DFT results

[r²SCAN+rVV10] KSnCl3 (space group Pnma): average Bader volume per K atom = 21.4 Å^3, average Bader volume per Sn atom = 21.7 Å^3, average Bader volume per Cl atom = 31.5 Å^3
[r²SCAN] CaCuGaGe2 (space group I-4m2): atomic volume = 18.7 Å^3/atom
[r²SCAN] Sc4FeSb (space group C2/c): elastic constant C44 = 36.9 GPa, elastic constant C55 = 28.0 GPa, elastic constant C66 = 12.3 GPa, elastic constant C15 = 20.0 GPa, elastic constant C25 = -2.0 GPa, elastic constant C35 = -8.4 GPa
[r²SCAN shifted to the HSE06 gap] Sr2ZnWO6 (space group I4/m): long-wavelength refractive index = 2.09, ε∞ = 4.36, n(589 nm) = 2.14, long-wavelength Δn = 0.005, birefringence at 589 nm = 0.003, Abbe no. = 27
[r²SCAN] BaAl4S7 (space group Pmn2_1): n-type DOS effective mass = 0.68 m₀, effective density of states in the conduction band at room temperature = 1.4e+19 per cm³, energy difference between the first and second conduction bands = 0.39 eV, effective mass of a hole (m*h) = 2.1 m₀, hole DOS mass mdh = 3.4 m₀, effective valence band density of states (300 K) = 1.5e+20 per cm³
[r²SCAN] Ni5Pt7 (space group Cmmm): density of states at the Fermi level = 0.98 per eV per atom
[r²SCAN+U] KMo2O2(PO4)(P2O7) (space group C2/c): net magnetic moment μ = 0.11 μB/atom
[r²SCAN] Ta2NbFe9 (space group R-3m): average Bader volume per Ta atom = 14.9 Å^3, average Bader volume per Nb atom = 15.4 Å^3, average Bader volume per Fe atom = 12.5 Å^3
[r²SCAN] SrLaInO4 (space group Pca2_1): elastic constant C44 = 47.6 GPa, elastic constant C55 = 59.3 GPa, elastic constant C66 = 57.2 GPa
[r²SCAN] BaLaPd4In2 (space group P-6m2): CIELAB lightness L* = 71, a* value = 3, b* = 4, C*ab = 5
[r²SCAN+U+rVV10] Rb3Fe2Cl8 (space group C2/m): net magnetic moment μ = 0.00 μB/atom
[r²SCAN] Rb4(O2)3 (space group P1): Drude plasma energy ħΩ_p = 0.39 eV, √⟨v_F²⟩ = 0.41 ×10⁵ m/s, resistivity–mean free path product (ρλ) = 138 ×10⁻¹⁶ Ω m², ħω_p,min = 0.32 eV, highest plasma frequency ωp in any direction = 0.48 eV, resistivity–mean free path product along the best axis = 93.0 ×10⁻¹⁶ Ω m²